[r2SCAN + SOC] AlTaO₄ (Pnc2), electrons (remark: The electrons are so heavy that they may hop rather than move in bands, which the calculation assumes): S at carrier concentration 1e+18 cm⁻³ and T = 600 K = -834 μV/K, S at carrier concentration 1e+19 cm⁻³ and T = 600 K = -636 μV/K, S at carrier concentration 1e+20 cm⁻³ and T = 600 K = -438 μV/K, S at carrier concentration 1e+21 cm⁻³ and T = 600 K = -240 μV/K
[r²SCAN] B2 PrHg: highest phonon frequency ω_max = 117 cm^-1, centroid of the phonon DOS = 67 cm^-1, first-moment Debye temperature = 129 K, maximum phonon gap = 0 cm^-1, zero-point energy correction = 12.5 meV atom⁻¹, constant-volume specific heat capacity at 298 K = 0.145 kJ/(kg K)
[r²SCAN] Ca₅P₈ (C2/m): vibrational frequency with the highest IR intensity = 467 cm^-1, integrated IR intensity (strongest peak) = 1218 km/mol, sum of infrared (IR) band intensities = 7072 km/mol, highest LO frequency of the IR-active modes = 497 cm^-1
[r2SCAN+U] ScMoO4 (Pbcn), at 600 K: wavenumber below which vibrational modes carry 50% of the heat current = 79 cm^-1, wavenumber below which vibrational modes carry 90% of the heat current = 222 cm^-1
[r²SCAN] Ca₂NCl (R-3m): electron Fröhlich parameter αe = 1.96, polaron binding energy for electrons = 108 meV, m*_pol (electron) = 0.90 mₑ, mean LO phonon frequency ωLO = 53 meV
[r²SCAN] Zn₂Ti₃O₈ (P4₃32): high-frequency dielectric constant ε∞ = 4.94, ionic part of the relative permittivity = 17.9, n = 2.22, birefringence = 0.000, normal-incidence reflectivity from ε∞ = 0.144, αel = 19.9 Å³ per formula unit
[r²SCAN] Cu3Au-type Pt₃Zn: room-temperature resistivity = 15.0 μΩ-cm
[HSE06 + SOC] Cu₂HgSiSe₂S₂ (C2), holes: S at carrier concentration 1e+18 cm⁻³ and T = 900 K = 712 μV/K, S at carrier concentration 1e+19 cm⁻³ and T = 900 K = 518 μV/K, S at carrier concentration 1e+20 cm⁻³ and T = 900 K = 328 μV/K, S at carrier concentration 1e+21 cm⁻³ and T = 900 K = 171 μV/K
[r²SCAN] ZnTa₂O₆ (C2/m) (remark: has imaginary modes; without LO-TO splitting): highest Γ-point phonon frequency = 875 cm^-1
[r²SCAN] NaY(BH₄)₄ (C222₁): formation energy relative to the convex hull = 14 meV atom⁻¹, atomization energy per atom = 3.39 eV atom⁻¹, crystallographic density Dx = 1.20 g/cm3
[r2SCAN+rVV10] ordered Bi₂Se₀.₅S₂.₅ (C2/m): highest phonon frequency ω_max = 293 cm^-1, frequency of the highest longitudinal optical (LO) mode at the Γ point = 287 cm^-1
[r2SCAN + SOC] scheelite LuNbO₄, holes: S at carrier concentration 1e+18 cm⁻³ and T = 600 K = 826 μV/K, S at carrier concentration 1e+19 cm⁻³ and T = 600 K = 628 μV/K, S at carrier concentration 1e+20 cm⁻³ and T = 600 K = 430 μV/K, S at carrier concentration 1e+21 cm⁻³ and T = 600 K = 238 μV/K